DFT results

Formula & System & Functional & Remark & Infrared intensity per cell, sum of the two in-plane polarizations [km/mol] \\
\hline
OH-terminated α-cristobalite SiO$_2$(101) with 4.9 single Si-OH groups per nm² & band of the symmetric C-H stretch of CH3 bonded to Si (2 modes per cell) at the reacting site after the step O-H* + SiMe3(NEt2) → O-SiMe2(NEt2)* + CH4, 1.6 nm² cell & DFT (PBEsol) & not checked against measurements; the product may have lower forms; rough, from few k-points & 0.7 \\